Crystal; Space group; System; Method; Remark; Typical distance from S to the nearest S [Å]; Typical distance from S to the nearest Cu [Å]; Typical distance from S to the nearest Al [Å]; Typical distance from Cu to the nearest Cu [Å]; Typical distance from Cu to the nearest Al [Å]; Typical distance from Al to the nearest Al [Å]
CuAl2; I4/mcm; S randomly substituted for Al, 2.9 per 100 lattice sites, or 4% of the Al sites; PBEsol; many defects may have changed form on relaxing; 5.32; 2.46; 2.44; 2.42; 2.53; 2.70